When tetragonal HfZrSi$_{2}$SeS [P4mm, no. 99] is calculated with DFT (PBE) (remark: doubtful), the E$_{mix}$ (ref. HfZrSi$_{2}$S$_{2}$ and HfZrSi$_{2}$Se$_{2}$, both P4mm) is 8.474 meV per atom.